Simulation summary

| Formula | System | Functional | Remark | Shortest intracluster Mo–Mo distance [Å] | Shortest distance to a surface O atom [Å] | Q$_{Bader}$ of the cluster [e] | m$_{s}$ of the cluster (Hirshfeld, net) [μB] | E$_{adh}$, frozen free-cluster reference (positive = bound) [eV] |
|---|---|---|---|---|---|---|---|---|
| 6-atom Mo cluster on the bare IrO$_{2}$(110) surface | most stable of the structures adsorbed flat | r2SCAN+rVV10 | may include a change of the surface itself; the thin slab distorts | 2.36 | 1.96 | 4.96 | 0.2 | 21.64 |